formula	space group	method	lowest Γ-point phonon frequency excluding acoustic modes (imaginary reported as negative) [cm-1]
monoclinic ordered Mg<sub>0.2</sub>Cd<sub>0.8</sub>Se	No. 8	PET-OMat-S+D3(BJ) (machine-learned potential)	35.58
tetragonal LaYAg<sub>2</sub>	No. 123	PBEsol	70.42
tetragonal MgScZr	No. 129	PET-OMat-S (machine-learned potential)	66.68
rhombohedral Co<sub>5</sub>Cu<sub>2</sub>	No. 166	PBEsol	60.55
monoclinic Zr<sub>3</sub>Ti<sub>2</sub>TaN<sub>6</sub>	No. 12	PET-OMAD-S (machine-learned potential)	100.1
tetragonal TaIr<sub>4</sub>Al<sub>5</sub>	No. 123	PBEsol	63.71
rhombohedral LaRu<sub>2</sub>NiGa<sub>4</sub>	No. 166	SevenNet-l3i5 (machine-learned potential)	73.00
orthorhombic MnFe<sub>3</sub>Co	No. 44	MEAM (force field)	92.26